crystal; symmetry; theory; theoretical band-gap energy [eV]
monoclinic KAs2F7; P21/c; HSE06; 6.38
orthorhombic RbLa2CuSe3S; Cmcm; HSE06; 1.85
rhombohedral Sc2NbFe9; R-3m; r²SCAN; 0.00
triclinic C11H8Cl2CuN2O; P-1; HSE06; 2.90